hydroxylated monoclinic HfO2(-111), with 2.3 terminal OH and 2.3 bridging OH per nm², surface Hf atom (bonded to 6 O, and to N of the adsorbate; 1.9 Å below the adsorbate-free surface's top heavy atom) beside the adsorbed product of the step OH* + aniline → NHPh* + H2O, coverage 0.76 per nm² | r2SCAN on r2SCAN+rVV10 geometries (remark: the product may have lower forms) | ground-state q_Bader(Hf): 2.61 e | Hf Bader charge (core-hole state, incl. hole charge): 2.71 e